Calculated properties

- Cu on Al sites at the coincidence-matched interface of Si-terminated 3C-SiC(111) with Al₃Sc(111), 1 solute per 1.16 nm², 4:13 surface unit cell match, twist angle 13.9°, SiC strain 4.1% and 4.1%: RPBE (remark: not checked against measurements; an idealized interface, with no sites tried inside the SiC) solute binding energy at the most stable site relative to a substitutional site in bulk Al₃Sc, negative if bound 0.04 eV
- initially bare W(110), after adsorbing 3.5 S per nm², 0.85 nm² cell: r²SCAN+rVV10 back-bond scission count per cell 0
- amorphous InGaZnO4 of low density (5.24 g/cm³), hydroxyl's O at interstitial H (charge +1): LAK with a full core hole on r²SCAN geometries (remark: such values missed their lab check; a learned potential made the glass; some sites aren't minima in HSE06; some sites include a lasting rearrangement of the glass) E_centroid (O K-edge XAS, 528–548 eV, 1 eV broadening, calibrated to expt. ZnO peak, avg. of the 5 sites bonded to 1 In + 1 Ga) 539.46 eV, center of gravity of the O K-edge absorption from 528 to 548 eV (mean of the 3 sites coordinated to 1 In, 1 Ga and 1 Zn, with 1 eV broadening, energy scale calibrated to the measured ZnO peak) 539.28 eV, O K-edge NEXAFS centroid position (528 to 548 eV, broadened by 1 eV, energy axis calibrated on the experimental ZnO peak, mean of the 3 absorbing sites with a first coordination shell of 3 Zn) 539.21 eV, avg. O K-edge XAS ΔE_onset (36 sites, ref. same atom without defect) 1.98 eV, O K-edge absorption onset shift relative to the same atom without the defect, minimum over 36 sites 1.26 eV
- initially bare cubic TaN(100), then modified (N replaced by 3 Cl: 5.2 per nm²), recoil ejection of Cl from the surface, outward normal impulse on an outermost chlorine atom bound to the surface via 4 tantalum neighbors, 0.77 nm² simulation cell at 0 K: RPBE on r²SCAN geometries (remark: not checked against measurements) energy cost of removing a neutral chlorine atom with all atomic positions fixed 4.25 eV
- gas-phase ligand exchange Ru(acac)3 + BH3 → RuH(acac)2 + BH2OC(CH3)(CHC(CH3)(O)), acac: acetylacetonate: ωB97X-D3(BJ) ΔSr(T = 298 K, P = 1 bar) 41.9 J/(mol K), ΣZPE(products) − ΣZPE(reactants) 12.0 kJ mol⁻¹
- bilayer of one GaSe-type InTe layer on one polar α-In₂Se₃-type Ga₂Se₃ layer, √3×√3 on 2×2 cells, rotated by 30°, the polar layer strained to fit, the polar layer's dipole towards GaSe-type InTe, which lies on its fourfold side: rev-vdW-DF2 with spin-orbit coupling (remark: not checked against measurements) valence band maximum relative to the vacuum above (at 0.54 of the way from Γ to M in the supercell's folded zone) -4.913 eV, contribution of layer 1 from the bottom to the valence band maximum 100 %, contribution of layer 2 from the bottom to the valence band maximum 0.00 %, lowest conduction band energy (at Γ of the folded supercell zone) minus the top vacuum energy -4.243 eV, fraction of the CBM state localized on layer 1 from the bottom 30 %, fraction of the CBM state localized on layer 2 from the bottom 70 %
- polar orthorhombic HfO₂ (space group Pca2_1) with 6.25% of the cations replaced by Mg and 12.5% by Nb, unstressed, disorder represented by a single Hf₂₆Nb₄Mg₂O₆₄ quasirandom cell: r²SCAN+rVV10 (remark: not checked against measurements) Hill-averaged bulk modulus 207 GPa, shear modulus G (VRH) 112 GPa
- NiCp(NO) adsorbed on Al-terminated NiAl(100): detailed balance with unit sticking on RPBE//rev-vdW-DF2 (remark: the same calculation in rev-vdW-DF2 missed its lab check on binding energies; an adsorbate's ring lies on the surface, and has nearly left its metal) lg(k_des/s⁻¹) at T = 200 °C -4.7, lg(k_des/s⁻¹) at T = 300 °C -0.7, lg(k_des/s⁻¹) at T = 400 °C 2.0